Calculated properties

HISS run on rhombohedral Cu2SnBr6 (space group R-3), nanosheet, 4L finished: calculated VBM–CBM gap = 2.15 eV
GGA-PBEsol run on rhombohedral VPd2Au (space group R3m) finished: calculated VBM–CBM gap = 0.00 eV
optB86b-vdW run on orthorhombic Pd3In2Sb(110) surface (space group Cmcm), 12.2 Å thick film finished: calculated VBM–CBM gap = 0.00 eV
r2SCAN meta-GGA run on trigonal Rb2LiRhBr6(10-10) surface (space group P-3m1), 18.9 Å thick film finished: calculated VBM–CBM gap = 1.76 eV